We ran HISS on orthorhombic Ba2GaZn3 [Pmm2] and found that its calculated energy band gap is 0.00 eV.